When V3O10As (No. 115) is calculated with r²SCAN and r²SCAN+rVV10, the max. electronic part of the linear EO coefficient r is 0.75 pm/V.
We ran r2SCAN on BiCd4O10B3 (No. 8) and found that its max. electronic part of the linear EO coefficient r is 1.10 pm/V.